First-principles data

| crystal | space group | case | theory | remark | result |
|---|---|---|---|---|---|
| Sc6WO12 | R-3 | - | r²SCAN | - | a-axis CTE at 300 K 6.6 10⁻⁶/K; b-axis CTE at 300 K 6.6 10⁻⁶/K; coefficient of thermal expansion (CTE) in the c direction at 300 K 8.3 10⁻⁶/K |
| YAuTe2 | Amm2, #38 | electrons | r²SCAN with spin–orbit coupling | The undoped crystal's own electrons and holes change the coefficient by 10 μV/K or more up to 10²¹ per cm³ at 300 K, up to 10²¹ at 600 K and up to 10²¹ at 900 K, and the second set's often at heavier doping and lower temperature too. Those values hang on the overlap, and on giving electrons and holes the same relaxation time. r2SCAN can close a real gap. HSE06 gives these bands no gap | Seebeck coefficient at 600 K and a carrier concentration of 1e+18 cm⁻³ -3 uV/K; Seebeck coefficient at 600 K and a carrier concentration of 1e+19 cm⁻³ -2 uV/K; Seebeck coefficient at 600 K and a carrier concentration of 1e+20 cm⁻³ -2 uV/K; Seebeck coefficient at 600 K and a carrier concentration of 1e+21 cm⁻³ -1 uV/K |